Task: estimate the PBE result for a nanosheet of AgBP<sub>2</sub>S<sub>6</sub> (strained -0.75% along both in-plane axes).
Answer: m<sub>e</sub>* 0.70 m0